First-principles data

Compound & Case & Method & Remark & ⁷¹Ga quadrupolar coupling constant C_Q [MHz] \\
\hline
InGaZnO$_4$ in the amorphous state & Ga atom (bonded to 4 O; 2.90 Å from the defect) at an O vacancy holding one H (charge -1; as H on metal; the missing O was bonded to 2 Ga and 1 Zn; nearest metals Ga at 1.9 Å, Zn at 2.5 Å, Ga at 2.9 Å, Ga at 3.1 Å and In at 3.6 Å) & LAK on r2SCAN geometries & such values missed their lab check; a learned potential made the glass; metals trap two of the electrons, and in HSE06 such forms are almost never as stable as charge +1; includes a lasting rearrangement of the glass & 14.1 \\